First-principles data

Mo3Al [Pm-3n, no. 223], vacancy-mediated migration of Zn, occupying the Mo lattice site, associated with a missing Mo atom / r2SCAN (remark: this method missed its lab check; an upper bound) / E_a for diffusion at constant c_v: 2.56 eV
stack of α-In2Se3-type In2S3 (fourfold side down), α-In2Se3-type In2S3 (fourfold side up) and α-In2Se3-type In2S3 (fourfold side down) (bottom to top) in AbBcA BaCcB CaAbC stacking, sites labeled bottom to top, uppercase for anions and lowercase for cations / rev-vdW-DF2 (remark: not checked against measurements; this method probably binds layers somewhat too strongly) / interlayer binding energy per van der Waals gap: 16.19 meV/Å^2
dissociation of adsorbed Al(CH3)3 into adsorbed Al(CH3)2 and adsorbed CH3 on Ru(10-15) bearing 1.8 acetylacetonate ligands per nm², 1.69 nm² cell, acac: acetylacetonate / RPBE//rev-vdW-DF2 (remark: the top lies below the separated reactants or products) / E_TS − E_IS, with the adsorbed reactant as initial state: -0.01 eV / energy of the activated complex relative to the reactant in the gas phase: -1.18 eV
hafnium nitride [Fm-3m, no. 225], point defect Sn_N / r2SCAN (remark: not checked against measurements) / Sn impurity formation energy, referenced to bulk Sn and N2: 10.96 eV